- Ge5As3 (space group P4/mmm), P4/mmm order with 42% unlike pairs: DFT (r2SCAN) (remark: doubtful: it includes the strain energy of another functional's geometry) energy relative to the Pm-3m order 39.14 meV/atom